First-principles data

[r2SCAN meta-GGA] interstitial H in amorphous InGaZnO4, charge +1, as a hydroxyl whose O is bonded to In at 2.13 Å, In at 2.19 Å, with the next O 1.97 Å from H (remark: a learned potential made the glass; this method's wavenumbers just missed their lab check): harmonic O-H stretch wavenumber = 3452 cm-1, O-H bond length = 0.979 Å, Bader charge of H = 0.58 e
[r2SCAN meta-GGA] hydrogen interstitial defect in a-In-Zn-O, In/Zn = 2/1, q = -1, O–H group with O–Zn = 1.96, 1.97 Å, O–In = 2.46 Å, H···O = 2.04 Å to the next O (remark: a learned potential made the glass; this method's wavenumbers just missed their lab check): harmonic O-H stretch wavenumber = 3557 cm-1, O-H bond length = 0.973 Å, Bader charge of H = 0.58 e